When the band of the rock of CH3 bonded to C (mixed with the rock of CH3 bonded to N; rock of CH2 bonded to C and N; the highest in wavenumber of 3 such; one mode per cell) at the reacting site after the step N-H* + Hf(NEtMe)4 → N-Hf(NEtMe)3* + HNEtMe on α-cristobalite SiO2(101) with a surface NH2 density of 4.9 nm⁻² (1.6 nm² cell) is calculated with rev-vdW-DF2 (remark: such values missed their lab check in r2SCAN+rVV10; one of several forms of this termination; the product may have lower forms), the harmonic wavenumber is 1187 cm-1.